Formula	Symmetry	Case	Theory	Remark	Change in relaxed work of separation per Sc atom (bulk-to-surface segregation energy, negative if embrittling) [eV]	Relative change in relaxed work of separation with respect to the pure crystal [%]
Mo	No. 229	(100) cleavage with Sc replacing Mo atoms at the fracture plane, scandium sheet concentration 2.52/nm², equivalent to 1 in every 4 primitive planar cells, neutral supercell, split at an interlayer distance of 1.58 Å	r²SCAN+rVV10 on r²SCAN geometries	the same calculation in r2SCAN missed its lab check; r2SCAN probably overstates the clean faces' magnetism	-1.67	-9.0